BiIn$_{2}$Se$_{4}$ (Imma, orthorhombic), at 300 K by r²SCAN+rVV10 => frequency below which phonons contribute 50% of κ$_{L}$ in 100 nm grains 27 cm-1, frequency below which phonons contribute 90% of κ$_{L}$ in 100 nm grains 106 cm-1
La2Ni2O5 (P42/m), at 300 K by r²SCAN+U => frequency below which phonons contribute 50% of κ$_{L}$ in 100 nm grains 89 cm-1, frequency below which phonons contribute 90% of κ$_{L}$ in 100 nm grains 318 cm-1
MgBeSe$_{2}$ (I-42d, tetragonal), at 300 K by DFT-r2SCAN => frequency below which phonons contribute 50% of κ$_{L}$ in 100 nm grains 82 cm-1, frequency below which phonons contribute 90% of κ$_{L}$ in 100 nm grains 149 cm-1
MgCdSi$_{2}$As$_{4}$ (I-4, tetragonal), at 600 K by DFT-r2SCAN => frequency below which phonons contribute 50% of κ$_{L}$ in 100 nm grains 51 cm-1, frequency below which phonons contribute 90% of κ$_{L}$ in 100 nm grains 142 cm-1
Al$_{2}$Se$_{3}$ (Cc, monoclinic), at 300 K by r²SCAN+rVV10 => frequency below which phonons contribute 50% of κ$_{L}$ in 100 nm grains 54 cm-1, frequency below which phonons contribute 90% of κ$_{L}$ in 100 nm grains 123 cm-1
AgBiIn4S8 (R3m), at 300 K by DFT-r2SCAN => frequency below which phonons contribute 50% of κ$_{L}$ in 100 nm grains 34 cm-1, frequency below which phonons contribute 90% of κ$_{L}$ in 100 nm grains 129 cm-1
Co$_{3}$O$_{4}$ (Fd-3m, cubic), at 600 K by r²SCAN+U => frequency below which phonons contribute 50% of κ$_{L}$ in 100 nm grains 133 cm-1, frequency below which phonons contribute 90% of κ$_{L}$ in 100 nm grains 320 cm-1
TbWB$_{4}$ (Pbam, orthorhombic), at 600 K by DFT-r2SCAN => frequency below which phonons contribute 50% of κ$_{L}$ in 100 nm grains 106 cm-1, frequency below which phonons contribute 90% of κ$_{L}$ in 100 nm grains 406 cm-1
BaSrMgBi$_{2}$ (Cmc2$_{1}$, orthorhombic), at 300 K by r²SCAN+rVV10 => frequency below which phonons contribute 50% of κ$_{L}$ in 100 nm grains 39 cm-1, frequency below which phonons contribute 90% of κ$_{L}$ in 100 nm grains 80 cm-1
γ-In$_{2}$Se$_{3}$, at 600 K by r²SCAN+rVV10 => frequency below which phonons contribute 50% of κ$_{L}$ in 100 nm grains 22 cm-1, frequency below which phonons contribute 90% of κ$_{L}$ in 100 nm grains 46 cm-1
ZrGeSeS3 (Cmc21), at 300 K by r²SCAN+rVV10 => frequency below which phonons contribute 50% of κ$_{L}$ in 100 nm grains 74 cm-1, frequency below which phonons contribute 90% of κ$_{L}$ in 100 nm grains 158 cm-1
Dy3TaO7 (C2221), at 300 K by DFT-r2SCAN => frequency below which phonons contribute 50% of κ$_{L}$ in 100 nm grains 62 cm-1, frequency below which phonons contribute 90% of κ$_{L}$ in 100 nm grains 252 cm-1
NaNdO2 (I41/amd), at 300 K by DFT-r2SCAN => frequency below which phonons contribute 50% of κ$_{L}$ in 100 nm grains 88 cm-1, frequency below which phonons contribute 90% of κ$_{L}$ in 100 nm grains 287 cm-1
Be$_{2}$GeSiAs$_{4}$ (I-4, tetragonal), at 600 K by DFT-r2SCAN => frequency below which phonons contribute 50% of κ$_{L}$ in 100 nm grains 90 cm-1, frequency below which phonons contribute 90% of κ$_{L}$ in 100 nm grains 159 cm-1
Sr$_{2}$MnHfSe$_{5}$ (Cmc2$_{1}$, orthorhombic), at 600 K by r²SCAN+rVV10 => frequency below which phonons contribute 50% of κ$_{L}$ in 100 nm grains 38 cm-1, frequency below which phonons contribute 90% of κ$_{L}$ in 100 nm grains 113 cm-1
CoMn$_{2}$Ti$_{2}$S$_{8}$ (C2/m, monoclinic), at 300 K by DFT-r2SCAN => frequency below which phonons contribute 50% of κ$_{L}$ in 100 nm grains 71 cm-1, frequency below which phonons contribute 90% of κ$_{L}$ in 100 nm grains 168 cm-1
Ba$_{2}$Ca(BO$_{3}$)$_{2}$ (C2/m, monoclinic), at 300 K by DFT-r2SCAN => frequency below which phonons contribute 50% of κ$_{L}$ in 100 nm grains 64 cm-1, frequency below which phonons contribute 90% of κ$_{L}$ in 100 nm grains 251 cm-1
CuMg$_{2}$V$_{2}$O$_{8}$ (P2$_{1}$/c, monoclinic), at 300 K by DFT-r2SCAN => frequency below which phonons contribute 50% of κ$_{L}$ in 100 nm grains 87 cm-1, frequency below which phonons contribute 90% of κ$_{L}$ in 100 nm grains 265 cm-1
beta-Ti$_{2}$Se, at 600 K by DFT-r2SCAN => frequency below which phonons contribute 50% of κ$_{L}$ in 100 nm grains 90 cm-1, frequency below which phonons contribute 90% of κ$_{L}$ in 100 nm grains 172 cm-1
Ba$_{4}$InTaO$_{8}$ (Cmmm, orthorhombic), at 300 K by DFT-r2SCAN => frequency below which phonons contribute 50% of κ$_{L}$ in 100 nm grains 63 cm-1, frequency below which phonons contribute 90% of κ$_{L}$ in 100 nm grains 317 cm-1
Cr$_{3}$Se$_{3}$S (Cm, monoclinic), at 600 K by DFT-r2SCAN => frequency below which phonons contribute 50% of κ$_{L}$ in 100 nm grains 72 cm-1, frequency below which phonons contribute 90% of κ$_{L}$ in 100 nm grains 137 cm-1
Ba$_{2}$V$_{2}$O$_{7}$ (P-1, triclinic), at 600 K by DFT-r2SCAN => frequency below which phonons contribute 50% of κ$_{L}$ in 100 nm grains 42 cm-1, frequency below which phonons contribute 90% of κ$_{L}$ in 100 nm grains 130 cm-1
KIn(CO$_{3}$)$_{2}$ (R-3, rhombohedral), at 300 K by DFT-r2SCAN => frequency below which phonons contribute 50% of κ$_{L}$ in 100 nm grains 65 cm-1, frequency below which phonons contribute 90% of κ$_{L}$ in 100 nm grains 147 cm-1
TiOBr (Pmmn, orthorhombic), at 300 K by r²SCAN+U+rVV10 => frequency below which phonons contribute 50% of κ$_{L}$ in 100 nm grains 106 cm-1, frequency below which phonons contribute 90% of κ$_{L}$ in 100 nm grains 405 cm-1
CeZnPO (R-3m, rhombohedral), at 300 K by DFT-r2SCAN => frequency below which phonons contribute 50% of κ$_{L}$ in 100 nm grains 77 cm-1, frequency below which phonons contribute 90% of κ$_{L}$ in 100 nm grains 134 cm-1
Ca$_{5}$Si$_{2}$N$_{6}$ (C2/m, monoclinic), at 300 K by DFT-r2SCAN => frequency below which phonons contribute 50% of κ$_{L}$ in 100 nm grains 142 cm-1, frequency below which phonons contribute 90% of κ$_{L}$ in 100 nm grains 421 cm-1
DyWB$_{4}$ (Pbam, orthorhombic), at 300 K by DFT-r2SCAN => frequency below which phonons contribute 50% of κ$_{L}$ in 100 nm grains 107 cm-1, frequency below which phonons contribute 90% of κ$_{L}$ in 100 nm grains 192 cm-1
V9S8 (P1), at 600 K by DFT-r2SCAN => frequency below which phonons contribute 50% of κ$_{L}$ in 100 nm grains 73 cm-1, frequency below which phonons contribute 90% of κ$_{L}$ in 100 nm grains 143 cm-1
Cs$_{4}$Ga$_{2}$Se$_{5}$ (P-1, triclinic), at 300 K by r²SCAN+rVV10 => frequency below which phonons contribute 50% of κ$_{L}$ in 100 nm grains 19 cm-1, frequency below which phonons contribute 90% of κ$_{L}$ in 100 nm grains 72 cm-1
Nowotny–Juza LiZnAs, at 300 K by DFT-r2SCAN => frequency below which phonons contribute 50% of κ$_{L}$ in 100 nm grains 80 cm-1, frequency below which phonons contribute 90% of κ$_{L}$ in 100 nm grains 127 cm-1
Cs2Li2GeO4 (P-1), at 300 K by DFT-r2SCAN => frequency below which phonons contribute 50% of κ$_{L}$ in 100 nm grains 37 cm-1, frequency below which phonons contribute 90% of κ$_{L}$ in 100 nm grains 297 cm-1
Na$_{2}$Si$_{2}$O$_{5}$ (P2$_{1}$/c, monoclinic), at 300 K by DFT-r2SCAN => frequency below which phonons contribute 50% of κ$_{L}$ in 100 nm grains 82 cm-1, frequency below which phonons contribute 90% of κ$_{L}$ in 100 nm grains 494 cm-1